Compound & Symmetry & Method & R2SCAN gap with the coupling [eV] \\
\hline
monoclinic Na$_{2}$Ga$_{2}$O$_{3}$ & C2/m, #12 & r2SCAN with spin–orbit coupling & 2.91 \\
monoclinic Ca$_{2}$Bi$_{10}$O$_{17}$ & Cm, #8 & r2SCAN with spin–orbit coupling & 2.13 \\
Rb3GaSe3 & C2/m & r2SCAN with spin–orbit coupling & 2.57 \\
monoclinic Ba$_{2}$SiAs$_{2}$ & P2$_{1}$/c, #14 & r2SCAN with spin–orbit coupling & 0.57 \\
monoclinic Sn$_{2}$P$_{2}$S$_{6}$ & C2/m, #12 & r2SCAN with spin–orbit coupling & 1.23 \\
trigonal Lu$_{2}$O$_{2}$Se & P$\bar{3}$m1, #164 & r2SCAN with spin–orbit coupling & 2.36 \\
trigonal RbAgGa$_{2}$Br$_{8}$ & P$\bar{3}$, #147 & r2SCAN with spin–orbit coupling & 2.91 \\
orthorhombic YCuMgSe$_{3}$ & Cmcm, #63 & r2SCAN with spin–orbit coupling & 1.31 \\
orthorhombic Ga$_{2}$SnGeS$_{6}$ & Fdd2, #43 & r2SCAN with spin–orbit coupling & 1.52 \\
KGe2Cl5 & I4/mcm & r2SCAN with spin–orbit coupling & 2.83 \\
monoclinic RbK(OH)Cl & P2$_{1}$/m, #11 & r2SCAN with spin–orbit coupling & 4.43 \\
CaPH & P21/m & r2SCAN with spin–orbit coupling & 0.82 \\
tetragonal (NO)(BrF$_{4}$) & I4cm, #108 & r2SCAN with spin–orbit coupling & 1.94 \\
orthorhombic Y$_{3}$ONTe$_{2}$ & Pnma, #62 & r2SCAN with spin–orbit coupling & 1.37 \\
orthorhombic SrAu$_{2}$SiS$_{4}$ & I222, #23 & r2SCAN with spin–orbit coupling & 1.05 \\
trigonal CaTaAsO$_{6}$ & P$\bar{3}$1c, #163 & r2SCAN with spin–orbit coupling & 3.40 \\
rhombohedral Na$_{2}$PbHgBr$_{6}$ & R3, #146 & r2SCAN with spin–orbit coupling & 2.06 \\
monoclinic CsLiBaBr$_{4}$ & P2$_{1}$/m, #11 & r2SCAN with spin–orbit coupling & 4.81 \\
trigonal YAgP$_{2}$Se$_{6}$ & P$\bar{3}$1c, #163 & r2SCAN with spin–orbit coupling & 1.82 \\
monoclinic KAg(NO$_{3}$)$_{2}$ & C2/c, #15 & r2SCAN with spin–orbit coupling & 2.50 \\
triclinic C$_{9}$H$_{13}$N$_{5}$S$_{2}$ & P$\bar{1}$, #2 & r2SCAN with spin–orbit coupling & 3.04 \\
C15H6BrNO3 & P-1 & r2SCAN with spin–orbit coupling & 1.58 \\
C₂H₇AgN₆O & P2₁/c & r2SCAN with spin–orbit coupling & 3.30 \\
triclinic C$_{10}$H$_{13}$Cl$_{3}$S$_{2}$Se & P$\bar{1}$, #2 & r2SCAN with spin–orbit coupling & 2.55 \\